Calculated properties

Task: estimate the GGA-PBEsol result for 2-atom Sn nucleus on H-terminated Si(111) (1 H per top Si) (lowest form found, unreacted with the surface) (remark: the same calculation in r2SCAN+rVV10 missed its lab check; the intact adatom is only metastable; rests on an intact structure that is metastable against reacting with the surface).
Answer: binding energy per atom against isolated adatoms (positive if bound) 0.80 eV and energy to detach one atom as an isolated adatom 1.61 eV

Q: What does HSE06+D3(BJ)//r2SCAN+rVV10 give for Re_2 cluster on α-cristobalite SiO2(101) with 4.9 single silanols per nm² (lowest form found, unreacted with the surface) (remark: the same calculation in r2SCAN+rVV10 missed its lab check; rests on an intact structure that is metastable against reacting with the surface)?
A: The binding energy per atom against isolated adatoms (positive if bound) is 1.34 eV, the energy to detach one atom as an isolated adatom is 2.67 eV and the binding energy per atom against free atoms (positive if bound) is 1.77 eV.